First-principles data

alpha-quartz GeO₂ (#152), point defect Al(Ge)
functional: r2SCAN
remark: the spin is unsure
number of singly occupied orbitals in the +3 charge state: 2
number of singly occupied orbitals in the 0 charge state: 1
number of singly occupied orbitals in the -1 charge state: 0.0

C-type Y₂O₃, point defect Mg(Y), 24d site, 6-fold O coordination, mean distance 2.28 Å
functional: r2SCAN
number of singly occupied orbitals in the +1 charge state: 0.0
number of singly occupied orbitals in the 0 charge state: 1
number of singly occupied orbitals in the -1 charge state: 0.0

beta-SiC, point defect In(Si)
functional: r2SCAN
number of singly occupied orbitals in the 0 charge state: 1
number of singly occupied orbitals in the -1 charge state: 0.0

monoclinic ZrO₂, point defect Cd(Zr)
functional: r2SCAN
number of singly occupied orbitals in the 0 charge state: 0.0
number of singly occupied orbitals in the -1 charge state: 1
number of singly occupied orbitals in the -2 charge state: 0.0

HfZrO4 (P-1), Si on Zr's site, an ordered alloy
functional: r2SCAN
number of singly occupied orbitals in the +4 charge state: 0.0
number of singly occupied orbitals in the +2 charge state: 0.0
number of singly occupied orbitals in the 0 charge state: 0.0
number of singly occupied orbitals in the -1 charge state: 1
number of singly occupied orbitals in the -2 charge state: 0.0
local magnetic moment on the Si atom in charge state -1, within its PAW sphere: 0.35 μB

alpha-Ga₂O₃, point defect Pd(Ga)
functional: r2SCAN
remark: the spin is unsure
number of singly occupied orbitals in the +1 charge state: 0.0
number of singly occupied orbitals in the 0 charge state: 1
number of singly occupied orbitals in the -1 charge state: 2
local magnetic moment on the Pd atom in charge state 0, within its PAW sphere: 0.61 μB
local magnetic moment on the Pd atom in charge state -1, within its PAW sphere: 1.35 μB

ferroelectric orthorhombic HfO₂, point defect Cr(Hf)
functional: r2SCAN
number of singly occupied orbitals in the +2 charge state: 0.0
number of singly occupied orbitals in the +1 charge state: 1
number of singly occupied orbitals in the 0 charge state: 2
number of singly occupied orbitals in the -1 charge state: 3
number of singly occupied orbitals in the -2 charge state: 4
number of singly occupied orbitals in the -4 charge state: 4

cubic AlP, point defect Feᵢ
functional: r2SCAN
remark: a lower state may be missing
number of singly occupied orbitals in the +2 charge state: 4
number of singly occupied orbitals in the +1 charge state: 3
number of singly occupied orbitals in the 0 charge state: 2
local magnetic moment on the Fe atom in charge state +2, within its PAW sphere: 3.07 μB
local magnetic moment on the Fe atom in charge state +1, within its PAW sphere: 2.65 μB
local magnetic moment on the Fe atom in charge state 0, within its PAW sphere: 1.99 μB